{"compound": "pair of neutral He and N atoms in vacuum", "system": "lowest electronic state found, relative to the separated-atom limit", "method": "scalar-relativistic r2SCAN", "remark": "not checked against measurements", "interaction energy ΔE_int at 0.25 Å [eV]": 263.9, "interaction energy ΔE_int at 0.3 Å [eV]": 176.3, "interaction energy ΔE_int at 0.35 Å [eV]": 120.2, "interaction energy ΔE_int at 0.4 Å [eV]": 83.10, "interaction energy ΔE_int at 0.45 Å [eV]": 58.21, "interaction energy ΔE_int at 0.5 Å [eV]": 41.27}